Simulation summary

r²SCAN gives AcMnO3 (#221) a mass density of 8.81 g/cm3, a formation energy with respect to competing phases of -67 meV/atom, a cohesive energy per atom of 6.07 eV per atom and a total density of states (TDOS) at EF of 0.10 per eV per atom.

r²SCAN+rVV10 gives TlYTe2 (#166) a mass density of 6.68 g/cm3, a formation energy with respect to competing phases of -53 meV/atom and a cohesive energy per atom of 4.17 eV per atom. Experimentally, TlYTe2 (R-3m) has a density of 6.49 g/cm³ (α-NaFeO2 type, X-ray density).

r²SCAN predicts that YCrO4 (#88) has a mass density of 4.84 g/cm3, a formation energy with respect to competing phases of 12 meV/atom and a cohesive energy per atom of 5.99 eV per atom.

r²SCAN gives Cu3TiSe4 (P-43m) a mass density of 5.16 g/cm3, a formation energy with respect to competing phases of -18 meV/atom, a cohesive energy per atom of 3.95 eV per atom and a total density of states (TDOS) at EF of 1.10 per eV per atom.

r²SCAN predicts that RhPt2Bi4 (#12) has a mass density of 13.01 g/cm3, a formation energy with respect to competing phases of -2 meV/atom, a cohesive energy per atom of 3.96 eV per atom and a total density of states (TDOS) at EF of 0.44 per eV per atom.

r²SCAN gives Ba4Au7GaF32 (P1) a mass density of 6.10 g/cm3, a formation energy with respect to competing phases of 24 meV/atom and a cohesive energy per atom of 3.66 eV per atom.

r²SCAN+rVV10 predicts that FeZrI6 (#163) has a mass density of 5.14 g/cm3, a formation energy with respect to competing phases of 12 meV/atom and a cohesive energy per atom of 3.23 eV per atom.

r²SCAN+rVV10 predicts that BiSeBr (#62) has a mass density of 6.81 g/cm3, a formation energy with respect to competing phases of -23 meV/atom and a cohesive energy per atom of 2.85 eV per atom. Experimentally, it has a density of 6.94 g/cm³ (298 K, X-ray).

r²SCAN+rVV10 predicts that Hg4ZnSe5 (#160) has a mass density of 7.58 g/cm3, a formation energy with respect to competing phases of 39 meV/atom and a cohesive energy per atom of 2.13 eV per atom.

r²SCAN+U gives TlSr16Co7Nb8O48 (#225) (no spin) a mass density of 6.08 g/cm3.

r²SCAN gives Zr3Mn2Ga6 (#59) a mass density of 7.13 g/cm3, a formation energy with respect to competing phases of -2 meV/atom, a cohesive energy per atom of 4.23 eV per atom and a total density of states (TDOS) at EF of 0.57 per eV per atom.

optB86b-vdW predicts that PbSeO3 (#11) has a mass density of 6.98 g/cm3 and a formation energy with respect to competing phases of -60 meV/atom. In experiments on it, the density is 7.07 g/cm³ (molybdomenite, synthetic).

r²SCAN predicts that Ca2GeO4 (#142) has a mass density of 4.42 g/cm3, a formation energy with respect to competing phases of 95 meV/atom and a cohesive energy per atom of 5.48 eV per atom. In experiments on Ca2GeO4 (γ, olivine type, Pnma), the density is 3.53 g/cm³.

r²SCAN predicts that Mo2Be3B2 (Cmmm) has a mass density of 5.70 g/cm3, a formation energy with respect to competing phases of 183 meV/atom, a cohesive energy per atom of 5.17 eV per atom and a total density of states (TDOS) at EF of 0.38 per eV per atom.

r²SCAN predicts that TiNbC (#156) has a mass density of 6.22 g/cm3, a formation energy with respect to competing phases of 69 meV/atom, a cohesive energy per atom of 6.86 eV per atom and a total density of states (TDOS) at EF of 0.55 per eV per atom.

r²SCAN predicts that Ba2In2O5 (#46) has a mass density of 6.33 g/cm3, a formation energy with respect to competing phases of 2 meV/atom and a cohesive energy per atom of 4.87 eV per atom.